According to PBEsol+DMFT, Sc4NbP5 (Immm) has a largest lasting moment of a d shell in the paramagnet of 0.175 μB, a largest instantaneous moment of a d shell of 1.745 μB and a mass enhancement of the quasiparticles of 1.086.
At the HSE level, Cd2HgSSe2 (Cm, monoclinic) shows a bulk modulus of 53 GPa.
According to AM05, ordered Ba0.5Sr0.5ZrO3 (Imm2, orthorhombic) (remark: doubtful) has a hole mass (harmonic mean over directions) of 2.387 m_e.
At the RPA@r²SCAN level, AsAuCa (P63mc, hexagonal) (remark: doubtful: it includes the strain energy of another functional's geometry) shows a formation energy of -0.89 eV/atom.
At the HSE level, CdTa2O6 (cadmium metatantalate) (P42/mnm, tetragonal) (on the lattice of ZnTa2O6) shows a calculated band gap of 4.54 eV.
At the PET-OMat-S (machine-learned potential) level, CoGe2MnY (I-4m2, tetragonal) shows a shear modulus (Hill average) of 52.74 GPa, a Young's modulus (Hill average) of 136.5 GPa, an elastic constant C11 of 170.6 GPa, an elastic constant C12 of 71.52 GPa, an elastic constant C13 of 84.39 GPa and an elastic constant C33 of 171.7 GPa.
At the rVV10 level, SiSe2 (silicon diselenide) (P-3m1, trigonal) (remark: doubtful: the gap is so narrow that the bands may be inverted) shows a hole mass (harmonic mean over directions) of 0.367 m_e.
At the GGA-PBEsol level, C3Hf2NV2 (R-3m, rhombohedral) shows a density of states within about 0.2 eV of the Fermi level of 0.373 states/eV per atom, a shear modulus (Hill average) of 179.5 GPa, a Young's modulus (Hill average) of 443.7 GPa, an elastic constant C11 of 498.0 GPa, an elastic constant C12 of 116.9 GPa and an elastic constant C13 of 206.4 GPa.
According to GGA-PBEsol, Co2Cu3Ni3 (Pm, monoclinic) has a density of states within about 0.2 eV of the Fermi level of 1.000 states/eV per atom, a spin polarisation near the Fermi level of -66.45 % and a largest spin moment on one atom of 1.703 μB.
At the r²SCAN level, Ga3In8 (C2/m, monoclinic) shows a density of 7.077 g/cm³, a mean distance to the nearest neighbour of 3.139 Å and a mean distance from the Ga site to its 12 nearest neighbours of 3.244 Å.
According to B3PW91, As3Be4Cs (P4/mmm, tetragonal) has a calculated band gap of 1.57 eV.
According to HSE, ordered IrMoSi1.5Ge0.5 (P4mm, tetragonal) has a volume of 13.6 Å³/atom.